Computed values

Q: What does HSE06 hybrid DFT give for rhombohedral InCrO<sub>2</sub> (indium chromium oxide) [R-3m, no. 166]?
A: The HSE06 band gap is 0.00 eV.

Q: What does HSE06 hybrid DFT give for monoclinic AgNiCl<sub>4</sub> (silver nickel chloride) [P2/m, no. 10]?
A: The HSE06 band gap is 0.92 eV.

Q: What does HSE06 hybrid DFT give for tetragonal Sr<sub>2</sub>CoFeO<sub>6</sub> (strontium cobalt iron oxide) [P4/mmm, no. 123]?
A: The HSE06 band gap is 0.00 eV.

Task: estimate the HSE06 hybrid DFT result for Cs3NiO2(O2)2 [P-1].
Answer: HSE06 band gap 2.23 eV

Task: estimate the HSE06 hybrid DFT result for orthorhombic calcium ferrate(IV).
Answer: HSE06 band gap 0.21 eV

Task: estimate the HSE06 hybrid DFT result for monoclinic Bi<sub>2</sub>CuO<sub>4</sub> (bismuth cuprate) [C2/c, no. 15].
Answer: HSE06 band gap 2.86 eV
Measurements on Bi2CuO4 (phase not stated) find a band gap of 1.5 eV (photocathode material).

Q: What does HSE06 hybrid DFT give for tetragonal YBr (yttrium monobromide) [P4/nmm, no. 129]?
A: The HSE06 band gap is 0.63 eV.

Q: What does HSE06 hybrid DFT give for Rb3VF5 [P4/mmm]?
A: The HSE06 band gap is 3.00 eV.